{"compound": "Si2N2O", "system": "recoiling Si atom, sinoite structure, axes c < b < a, bonded to 3 N and 1 O, 200-atom cell at 0 K, recoil about 3° off [001] and 12° from pointing at a bonded neighbour, passing 0.2 Å from the Si atom 4.8 Å ahead, single trajectory at 22.6 eV", "method": "r²SCAN molecular dynamics", "recoil atom displacement after 37 fs [Å]": 0.90, "recoil atom displacement after 56.86 fs [Å]": 0.58, "recoil atom displacement after 84.09 fs [Å]": 0.12, "recoil atom displacement after 122.68 fs [Å]": 0.27, "recoil atom displacement after 185.84 fs [Å]": 0.12}
{"compound": "SiO2", "system": "recoiling O atom, α-quartz lattice, CN = 2 (Si), N_atoms = 180, T = 0 K, angle of recoil to [10-10] ≈ 3°, to an outward bond vector = 28°, impact parameter b = 0.8 Å for Si at 1.4 Å along the recoil direction, E_PKA = 35.7 eV, single run", "method": "r²SCAN molecular dynamics", "recoil atom displacement after 313.4 fs [Å]": 2.56}
{"compound": "InP", "space_group": "F-43m", "system": "recoiling P atom, bonded to 4 In, 144-atom cell at 0 K, kicked along [0.17 -1 0.01], 48° from pointing at a bonded neighbour, on a line that passes 1.7 Å from the In atom 4.6 Å ahead, one trajectory after a recoil of 15.7 eV", "method": "r²SCAN molecular dynamics", "recoil atom displacement after 3.42 fs [Å]": 0.34, "recoil atom displacement after 5.76 fs [Å]": 0.56, "recoil atom displacement after 8.18 fs [Å]": 0.78, "recoil atom displacement after 12.06 fs [Å]": 1.11, "recoil atom displacement after 17.77 fs [Å]": 1.56, "recoil atom displacement after 25.39 fs [Å]": 2.10}
{"compound": "WS2", "system": "recoiling W atom, 2H, PKA with 6 S neighbours, 150 atoms, T = 0 K, r2SCAN+rVV10 lattice, direction [-1 0.5 0.5 0.29], 24° from the closest bond vector, passing 1.0 Å from the S atom 2.2 Å ahead, one run with E_PKA = 20.6 eV", "method": "r²SCAN molecular dynamics", "recoil atom displacement after 92.96 fs [Å]": 2.55, "recoil atom displacement after 141.52 fs [Å]": 2.94, "recoil atom displacement after 210.48 fs [Å]": 3.23, "recoil atom displacement after 313.69 fs [Å]": 3.39, "recoil atom displacement after 472.55 fs [Å]": 2.95, "recoil atom displacement after 706.11 fs [Å]": 3.09}
{"compound": "HfO2", "system": "recoiling Hf atom, P2₁/c baddeleyite, a < b < c, β = 99°, CN = 7 (O), 192-atom box at 0 K, primary knock-on aimed ~3° off [001], 31° from any bond direction, straight-line track 1.1 Å from the O atom lying 1.8 Å ahead, E_PKA = 39.1 eV, single trajectory", "method": "r²SCAN molecular dynamics", "recoil atom displacement after 8.18 fs [Å]": 0.52, "recoil atom displacement after 13.46 fs [Å]": 0.84, "recoil atom displacement after 18.91 fs [Å]": 1.13, "recoil atom displacement after 27.51 fs [Å]": 1.56, "recoil atom displacement after 40.96 fs [Å]": 2.16, "recoil atom displacement after 61.93 fs [Å]": 2.97}
{"compound": "BN", "system": "recoiling N atom, hexagonal BN structure, bonded to 3 B, 192-atom cell at 0 K, at r2SCAN+rVV10's lattice, kicked about 3° off [10-10], 57° from pointing at a bonded neighbour, on a line that passes 0.1 Å from the B atom 2.9 Å ahead, one trajectory after a recoil of 32.6 eV", "method": "r²SCAN molecular dynamics", "recoil atom displacement after 27.13 fs [Å]": 2.33, "recoil atom displacement after 38.39 fs [Å]": 2.71, "recoil atom displacement after 58.36 fs [Å]": 2.77, "recoil atom displacement after 88.23 fs [Å]": 2.63, "recoil atom displacement after 131.4 fs [Å]": 2.60, "recoil atom displacement after 195.87 fs [Å]": 2.62}
{"compound": "GaN", "space_group": "P63mc", "system": "recoiling Ga atom, wurtzite structure, bonded to 4 N, 192-atom cell at 0 K, kicked along [-0.73 1 -0.27 -0.28], 43° from pointing at a bonded neighbour, on a line that passes 1.0 Å from the N atom 3.6 Å ahead, one trajectory after a recoil of 61.6 eV", "method": "r²SCAN molecular dynamics", "recoil atom displacement after 5.17 fs [Å]": 0.67, "recoil atom displacement after 7.8 fs [Å]": 0.99, "recoil atom displacement after 11.43 fs [Å]": 1.42, "recoil atom displacement after 17.21 fs [Å]": 2.06, "recoil atom displacement after 25.97 fs [Å]": 2.80, "recoil atom displacement after 38.97 fs [Å]": 3.49}
{"compound": "Si3N4", "system": "recoiling N atom, single run in a 182-atom β-Si3N4 supercell at 0 K, 46.9 eV primary knock-on atom on a threefold axis with 3 Si nearest neighbours, launched roughly 3° off [10-10], 6° from head-on with one of them, on a line missing the Si atom 1.7 Å ahead by 0.2 Å", "method": "r²SCAN molecular dynamics", "recoil atom displacement after 26.35 fs [Å]": 0.88, "recoil atom displacement after 39.68 fs [Å]": 1.37, "recoil atom displacement after 59.2 fs [Å]": 1.69, "recoil atom displacement after 88.4 fs [Å]": 1.68, "recoil atom displacement after 129.92 fs [Å]": 1.79, "recoil atom displacement after 194.41 fs [Å]": 2.17}